Within r²SCAN ΔSCF on r²SCAN+rVV10 geometries, a C atom (in CH3; bonded to 3 H, and to 3 Ru of the surface) of reacted SiMe3F (split into C2H6FSi (on Ru) and CH3 (on Ru)) on clean Ru(0001) surface (adsorbed at an areal density of 0.99/nm²) (remark: not checked against measurements; other products may be lower) is found to have a core-level C 1s binding-energy shift (relative to C bonded to 3 H and Si in gaseous SiMe3F, after adding the adsorbate-free surface's work function) of -0.54 eV, an initial-state part of the C 1s shift (relative to C bonded to 3 H and Si in gaseous SiMe3F, after adding the adsorbate-free surface's work function) of 3.04 eV and a final-state (screening) part of the C 1s shift (relative to C bonded to 3 H and Si in gaseous SiMe3F, after adding the adsorbate-free surface's work function) of -3.58 eV.